Simulation summary

bixbyite In2O3 (#206), Zn_In-F_O pair, charge +1, spin 1/2, on the In site with 6 O at a mean 2.19 Å, about C1 symmetry, nucleus: Zn with 5 O at 2.04 to 2.12 Å, part of the defect, 2.06 Å from the atom with the most spin by DD-PBE0 on HSE06 geometries => zinc-67 nuclear quadrupole coupling constant (NQCC) 16.5 MHz, Voronoi spin population of the atom 0.016 electrons
zincite (ZnO), N_O-Li_Zn pair, charge -1, spin 1/2, about C3v symmetry, nucleus: Zn with 4 O at 1.97 to 2.00 Å, 2.99 Å from the atom with the most spin by HSE06 hybrid DFT => zinc-67 nuclear quadrupole coupling constant (NQCC) 5.87 MHz, asymmetry parameter η 0.00, Voronoi spin population of the atom 0.003 electrons, l = 0 projected spin population in the atom's PAW sphere -0.001 electrons, p-orbital spin population in the atom's PAW sphere -0.001 electrons, d-orbital spin population in the atom's PAW sphere 0.002 electrons